With ωB97X-D3(BJ), we obtain for gaseous Ru(acac)2(CO) (name: bis(acetylacetonato)(carbonyl)ruthenium) a ZPE of 6.461 eV.
With harmonic transition-state theory on r²SCAN+rVV10//rev-vdW-DF2, we obtain for the reaction Al(CH3)2Cl* → Al(CH3)Cl* + CH3* on Al/Co-terminated CoAl(110) precovered with 1.9 (EtCp) per nm² (slab cell with a surface area of 1.6 nm²) (remark: the same calculation in rev-vdW-DF2 missed its lab check on clean surfaces' barriers; the slab's lower magnetic state isn't used; may be too fast, as any rise to the separated fragments isn't counted) a log10(reaction probability per collision from the gas) at 300 °C, site blocking by the layer ignored of 0.0.
Calculations on the aqueous cleavage of the Ge-O bond of Ge(OH)3-OGe(OH)3 (a cluster model of GeO2) by F⁻ (3 further explicit waters, etchant at 1 mol/L, associative path) with ωB97M-V/C-PCM//B3LYP-D4 (remark: this method missed its lab check; the change with temperature is unreliable) yield a base-10 logarithm of the per-bond Eyring rate in s⁻¹ at 80 °C and an etchant concentration of 1 mol L⁻¹ of 3.4.
Calculations on a single gas-phase pair of neutral Mo and Ir atoms (lowest potential curve found, separated-atom asymptote set to zero) with scalar-relativistic PBE0 (remark: not checked against measurements) yield a V(r = 0.35 Å) of 10785.2 eV, a V(r = 0.4 Å) of 7400.0 eV, a V(r = 0.45 Å) of 5156.0 eV, a V(r = 0.5 Å) of 3644.6 eV, a V(r = 0.6 Å) of 1961.6 eV and a V(r = 0.7 Å) of 1129.4 eV.
With rev-vdW-DF2, we obtain for an ordered monolayer of the thiol C11H25NS (R-SH → RS* + H*, R = 11-aminoundecyl, H* on a surface anion) on clean (-111) surface of monoclinic HfO<sub>2</sub> (2.29 molecules/nm², 1 per cell) a number of gauche defects in the chains of 0 per cell, a mean molecule–substrate bond count of 2 per molecule and an average S–Hf bond length (molecule–surface) of 2.73 angstrom.
With r²SCAN + T-matrix and Boltzmann transport, we obtain for Cu on C's site in C [Fd-3m] (neutral, 3 unpaired electrons, 1e20 defects/cm³) (remark: this method missed its lab check; leaves out scattering by the defect's spin or reorientation) a LTC at 300 K with a 20 nm boundary MFP of 63.4 W/(m·K), a LTC at 300 K with a 100 nm boundary MFP of 173 W/(m·K) and a LTC at 300 K with a 1000 nm boundary MFP of 335 W/(m·K).
With HSE06 on r²SCAN geometries, we obtain for an O atom (bonded to 3 In and 1 Zn at 2.03 to 2.23 Å) in amorphous In-Zn-O with In:Zn = 1:1 (quenched sample no. 1, free of defects) (remark: such values missed their lab check; a learned potential made the glass) a ¹⁷O QCC (C_Q) of 3.35 MHz.
Calculations on the reaction Si-CH3 + H2 → Si-H + CH4 of one molecule with one Si-CH3 bond in carbon-doped oxide (SiCOH) with two CH3 for every three Si (amorphous Si<sub>27</sub>C<sub>18</sub>O<sub>45</sub>H<sub>54</sub> model) (product of attack on Si bonded to 3 O and 1 C, at one 1.84 Å bond chosen for a low-energy TS, the leaving C linked to 3 H and 1 Si with angles of 110°, 111° and 112° to that bond) with r²SCAN+rVV10 (remark: the glass is a bond-switching model) yield an attacked-Si Bader charge of 3.12 e and a Bader charge on the attacking H atom of the molecule of -0.66 e.
Calculations on P21/c HfO<sub>2</sub> with 6.25% of the cations replaced by Ce (on a (001) polar-phase template at 0% epitaxial strain, in its own energetically favored orientation, one Hf<sub>30</sub>Ce<sub>2</sub>O<sub>64</sub> quasirandom configuration) with PBEsol (remark: not checked against measurements) yield a calculated energy gap (counting any defect levels) of 2.25 eV.
With HSE06, we obtain for the O<sub>N</sub>–O<sub>i</sub> pair in beta-Si<sub>3</sub>N<sub>4</sub> [P6<sub>3</sub>/m, hexagonal] (charge 0, spin 1/2, on the N site with 3 Si at a mean 1.73 Å, about Cs symmetry, nucleus: O with 2 Si at 1.65 Å, part of the defect, 4.56 Å from the atom with the most spin) a ¹⁷O isotropic hyperfine coupling constant of -0.03 MHz, a ¹⁷O anisotropic hfi parameter (A∥ − a)/2 of -0.12 MHz, an oxygen-17 quadrupole coupling constant (QCC) of -5.56 MHz, an EFG asymmetry parameter η of 0.30 and a net unpaired spin inside the atomic Voronoi polyhedron of 0.000 electrons.
With r²SCAN ΔSCF on r²SCAN+rVV10 geometries, we obtain for a C atom (bonded to 3 C and Ru; one of 2 alike) of intact adsorbed tricarbonyl(2,3-dimethylbutadiene)ruthenium on half-monolayer (2×1) phase of O in triply coordinated sites on Mo(110) (adsorbate coverage of 0.89 per nm²) (remark: not checked against measurements; at best metastable, as a reacted form is lower) a core-level C 1s binding-energy shift (relative to C bonded to 3 C and Ru in gaseous Ru(dmbd)(CO)3, after adding the adsorbate-free surface's work function) of -1.25 eV, an initial-state part of the C 1s shift (relative to C bonded to 3 C and Ru in gaseous Ru(dmbd)(CO)3, after adding the adsorbate-free surface's work function) of 0.88 eV and a final-state (screening) part of the C 1s shift (relative to C bonded to 3 C and Ru in gaseous Ru(dmbd)(CO)3, after adding the adsorbate-free surface's work function) of -2.13 eV.
With LDA, we obtain for wurtzite GaN with Mg on 8.33% of the cation sites and O on 8.33% of the anion sites (stress-free, one quasi-random Ga44Mg4N44O4 cell, lowest unconstrained path found for polarization reversal in 48 formula units) (remark: not checked against measurements) a transition-state energy for polarization switching, relative to the initial polar state of 108.6 meV per formula unit.
Calculations on the Tl<sub>Si</sub> defect in Si (charge 0, spin 1/2, about C3v symmetry, nucleus: Tl with 4 Si at 2.52 to 2.64 Å, part of the defect, 2.64 Å from the atom with the most spin) with PBEsol on HSE06 geometries (remark: probably depends on the cell's size) yield a net unpaired spin inside the atomic Voronoi polyhedron of 0.060 electrons.
With DD-RSH-CAM, we obtain for P on Al's site in alpha-Al2O3 [R-3c] a nearest-neighbour P–O distance, charge state -3 of 1.85 angstrom, a P displacement from the ideal lattice site, charge state -3 of 0.83 angstrom, a nearest-neighbour P–O distance, charge state -4 of 1.70 angstrom and a P displacement from the ideal lattice site, charge state -4 of 1.29 angstrom.
Calculations on yttrium rhodium boride (YRh<sub>3</sub>B<sub>2</sub>) [P6/mmm, hexagonal] (r2SCAN lattice parameters and atomic positions) with r²SCAN + Boltzmann transport with a constant mean free path (remark: not checked against measurements) yield a three-axis-averaged transverse orbital Δρ/ρ(0) at Bℓ = 100 T nm (ℓ the mean free path) of 1.3 %, a three-axis-averaged transverse orbital Δρ/ρ(0) at Bℓ = 1000 T nm (ℓ the mean free path) of 46 %, an orbital magnetoresistance with field parallel to current (average of three axes, B times mean free path = 100 T nm) of 0.55 % and an orbital magnetoresistance with field parallel to current (average of three axes, B times mean free path = 1000 T nm) of 14 %.
Calculations on the gas-phase reaction TiH(NEt2)3 → Ti(NEt2)2 + HNEt2 with transition-state theory on r²SCAN-D4//PBE0-D3(BJ) (remark: not checked against measurements; the saddle lies below the separated products; the program warned about an electronic state; the products need a change of spin) yield a log10 of the high-pressure-limit rate constant in s⁻¹ at 200 °C of -9.5, a log10 of the high-pressure-limit rate constant in s⁻¹ at 300 °C of -5.5 and a log10 of the high-pressure-limit rate constant in s⁻¹ at 400 °C of -2.6.
With optB88-vdW//rev-vdW-DF2, we obtain for AlH adsorbed on Al/Ir-terminated IrAl(110) (remark: the same calculation in rev-vdW-DF2 missed its lab check; some starts fell apart, so it may be short-lived) an energy of formation from Al(s) and H<sub>2</sub>(g) of -1.45 eV.
Calculations on the reaction AlBr2Cl* → AlBrCl* + Br* on Al-terminated Al3Ta(110) with r²SCAN+rVV10//rev-vdW-DF2 (remark: this method puts whole depositions too far uphill) yield a reaction energy relative to isolated adsorbed species, without coadsorbate interactions of 0.44 eV.
Calculations on S substituting for Si at the coincidence interface of B20 CoSi(001) with Ta-terminated WC-type TaN(0001) (A = 1.54 nm² per solute, coincidence lattice of 8:21 surface meshes, azimuthal rotation 0°, TaN strained by -0.5% and -1.5%) with r2SCAN (remark: not checked against measurements; an idealized interface, with no sites tried inside the TaN; the host has moments that may be an artifact; the interface was relaxed in a higher electronic state; the conductor would break within itself first) yield a ΔE<sub>seg</sub> (substitutional site in bulk CoSi → TaN fracture surface, < 0 if bound) of -4.05 eV.
With r²SCAN-D4//ωB97X-D3(BJ), we obtain for the gas-phase dissociative electron attachment e⁻ + SnH(OMe) → SnH + OCH3⁻ (remark: not checked against measurements) a thermodynamic threshold (T = 0 K) of 1.74 eV.
With r²SCAN+rVV10, we obtain for isolated Hf atom on defective free-standing ML InSe (one V_Se, upper face) (remark: not checked against measurements; may not be converged; the atom pulls one of the sheet's from its place; a trap on the path costs more to leave; the highest hop lies on one face, not in the crossing) an energy barrier for penetration through the sheet from above, measured from the landing site of 0.38 eV and a penetration barrier from below, relative to the landing site of 0.79 eV.
With B2GP-PLYP-D3(BJ)//ωB97X-D3(BJ), we obtain for the gas-phase dissociative ionization e⁻ + AlH2(SMe) → AlH(SMe)⁺ + H + 2 e⁻ (remark: not checked against measurements) a thermodynamic threshold (T = 0 K) of 10.34 eV.
With RPBE//rev-vdW-DF2, we obtain for the reaction Ru(dmbd)(CO)3* → Ru(CO)3* + dmbd* on Al-terminated RuAl(100) (dmbd: 2,3-dimethylbutadiene) (remark: DFT didn't follow the whole path) an E<sub>a</sub>,app (from the gas-phase reactant) of 0.55 eV.
With transition-state theory on rev-vdW-DF2//r²SCAN+rVV10, we obtain for the reaction Ru(tmm)(CO)3 → Ru(tmm)(CO)2* + CO* (Ru(tmm)(CO)3 = tricarbonyl(trimethylenemethane)ruthenium) at a full inhibitor layer of HCOOH (bound by HCOOH → CHO2* + ½ H2; 5.6 per nm²), less one molecule per cell, on bare TiN(100) (1.78 nm² cell, gas at 10 Pa) (remark: not checked against measurements; from a constrained structure, not a true saddle; its electronic state is in doubt; the top may be a constrained point on the way into the layer; with estimated vibrations) an Arrhenius activation energy at 250 °C, relative to the adsorbed state of 1.56 eV, a log10 of the rate constant from the adsorbed state in s⁻¹ at 250 °C of -1.9, a common logarithm of the rate coefficient for the reverse process (per second) at 250 °C of 7.4 and a log10 of the site-normalized forward reaction rate in s⁻¹ at 250 °C, treating the reaction as irreversible of -8.9.
With HSE06, we obtain for a Hf atom (bonded to 6 O at 2.00 to 2.32 Å; 0.0 Å from the defect's centre; 2.0 Å into the amorphous HfO2 from the interface) at a regular Hf atom (as a self-trapping site) (charge -2; 2.0 Å into the amorphous HfO2 from the interface) in a stack of amorphous HfO2 on amorphous SiO2 (remark: one small model of the interface; includes a wider rearrangement of the stack) a Hf IAO charge (ground state) of 1.25 e.
Calculations on the fourth transition state in the aqueous cleavage of the Si-N bond of Si(NHSiH3)(OH)2-NHSiH3 (a cluster model of silicon nitride) by water (helped by H3PO4) (3 further explicit waters, etchant at 1 mol/L, associative path; at this point: Si-N breaks) with B3LYP-D4/C-PCM yield an internuclear distance of the scissile Si–N bond to the leaving group of 2.601 angstrom and a magnitude of the unstable-mode frequency of 71 cm⁻¹.
With r2SCAN, we obtain for Mg at the coincidence heterointerface formed by Ta-terminated trigonal Ta<sub>2</sub>N(0001) and Cu(111) (substitution at the most open Cu site, coverage one solute per 0.72 nm², 13 and 9 surface cells matched, relative rotation 13.9°, Ta<sub>2</sub>N strained -1.2% and -1.2%) (remark: not checked against measurements; an idealized interface, with no sites tried inside the Ta2N) a ΔE<sub>seg</sub> (bulk Cu substitutional reference, negative = exothermic segregation) of 0.17 eV.
With r2SCAN, we obtain for Cl on Al's site in Al8Mo3 [C2/m] (the 4i Al site whose nearest neighbor is Al at 2.65 Å, cell with β = 101°) a relaxation volume V<sub>rel</sub> calculated with a supercell of 220 lattice sites of 6.3 Å^3, a d<sub>min</sub>(defect–Al) of 2.41 angstrom and an off-centre displacement of the Cl defect atom from its site of 0.62 angstrom.
With TASK, we obtain for half-Heusler PtMgSb [F-43m, cubic] (remark: not checked against measurements) a S<sub>F</sub>, summed over both spins of 26.4 Å⁻², a mean Fermi velocity v<sub>F</sub> of 9.80 ×10⁵ m/s and an electronic density of states at the Fermi energy, N(E<sub>F</sub>) of 0.378 states/(eV atom).
Calculations on MeCHO adsorbed on Co(0001), with a full layer of H in fcc hollows (coverage 1.19 per nm², reacted: C2H5O (with H from the surface, on Co)) with vdW-DF2 (remark: not checked against measurements; other products may be lower) yield a reactive adsorption energy E<sub>ads</sub> vs. gas-phase adsorbate (more negative = stronger binding) of -0.69 eV.
With HSE06 on r²SCAN geometries, we obtain for an O atom (bonded to 1 In and 3 Zn; 3.74 Å from the defect) at interstitial H (charge -1; as a hydroxyl; nearest metals Zn at 2.4 Å, Zn at 2.4 Å, Zn at 2.6 Å, In at 2.9 Å and In at 3.0 Å) in amorphous indium gallium zinc oxide with an atomic ratio of In:Ga:Zn = 2:1:2 (remark: such values missed their lab check; a learned potential made the glass; it may ionize in a larger cell; metals trap two of the electrons, and in HSE06 such forms are almost never as stable as charge +1; includes a lasting rearrangement of the glass) a ¹⁷O QCC (C_Q) of -2.39 MHz.
With HSE06, we obtain for H-phase Ti<sub>2</sub>CS (r2SCAN lattice parameters and atomic positions) a ρ₀λ product along a (constant mean free path approximation) of 26.7 ×10⁻¹⁶ Ω m², a product of bulk resistivity and electron mean free path for current along c, with constant mean free path of 39.3 ×10⁻¹⁶ Ω m² and a ratio λ/⟨σ⟩ of mean free path to direction-averaged conductivity (constant λ) of 29.9 ×10⁻¹⁶ Ω m².